* the gas-phase dissociation SO2Br2 → SO2Br + Br: ωB97M-V//ωB97X-D3(BJ) (remark: not checked against measurements) 0 K bond dissociation energy 1.75 eV
* removal of one fluorine atom from an isolated AlF₂I molecule to leave AlFI: ωB97M-V//ωB97X-D3(BJ) (remark: not checked against measurements) 0 K bond dissociation energy 6.55 eV
* AlCl₃(NH₃)(g) dissociating to AlCl₃(g) and NH₃(g): ωB97M-V//ωB97X-D3(BJ) (remark: not checked against measurements) 0 K bond dissociation energy 1.57 eV
* gas-phase dissociation GeF4(PMe3) → GeF3(PMe3) + F: r2SCAN-D4//ωB97X-D3(BJ) (remark: not checked against measurements) 0 K bond dissociation energy 5.13 eV
* the gas-phase dissociation AsOF2 → AsF2 + O: B2GP-PLYP-D3(BJ)//ωB97X-D3(BJ) (remark: not checked against measurements) 0 K bond dissociation energy 3.18 eV
* the gas-phase dissociation SiEt → Si + C2H5: B2GP-PLYP-D3(BJ)//ωB97X-D3(BJ) (remark: not checked against measurements) 0 K bond dissociation energy 2.73 eV
* gas-phase dissociation SiH2F(NsBu2) → SiHF(NsBu2) + H: B2GP-PLYP-D3(BJ)//ωB97X-D3(BJ) (remark: not checked against measurements) 0 K bond dissociation energy 3.95 eV
* gas-phase dissociation Ge(hmds) → Ge + hmds, hmds: bis(trimethylsilyl)amido: B2GP-PLYP-D3(BJ)//ωB97X-D3(BJ) (remark: not checked against measurements; an atom's spin-orbit lowering may be too small) 0 K bond dissociation energy 3.94 eV
* gas-phase dissociation Cu(acac)(OH2) → Cu(OH2) + acac, acac: acetylacetonato: PBE0-D3(BJ)//ωB97X-D3(BJ) (remark: not checked against measurements) 0 K bond dissociation energy 3.73 eV
* removal of one bromine atom from an isolated SiH₂ClBr molecule to leave SiH₂Cl: B2GP-PLYP-D3(BJ)//ωB97X-D3(BJ) (remark: not checked against measurements) 0 K bond dissociation energy 3.93 eV
* gas-phase dissociation SiMe2(iPr) → SiMe(iPr) + CH3: r2SCAN-D4//ωB97X-D3(BJ) (remark: not checked against measurements) 0 K bond dissociation energy 2.81 eV
* gas-phase dissociation TiMeF3 → TiF3 + CH3: ωB97M-V//ωB97X-D3(BJ) (remark: not checked against measurements) 0 K bond dissociation energy 2.38 eV
* gas-phase dissociation TaCl2(OEt) → TaCl(OEt) + Cl: CCSD(T)//ωB97X-D3(BJ) (remark: not checked against measurements; a ground state's spin is unsure) 0 K bond dissociation energy 4.74 eV
* the gas-phase dissociation Hf(NCO) → Hf + NCO: r2SCAN-D4//ωB97X-D3(BJ) (remark: not checked against measurements; an atom's spin-orbit lowering may be too small) 0 K bond dissociation energy 5.22 eV
* gas-phase dissociation MoO2Cl(NMe2) → MoO2Cl + NMe2: B2GP-PLYP-D3(BJ)//ωB97X-D3(BJ) (remark: not checked against measurements) 0 K bond dissociation energy 3.89 eV
* C₂F₅COF(g) dissociating to C₂F₅(g) and FCO(g), parent molecule: pentafluoropropionyl fluoride: B2GP-PLYP-D3(BJ)//ωB97X-D3(BJ) (remark: not checked against measurements) 0 K bond dissociation energy 3.58 eV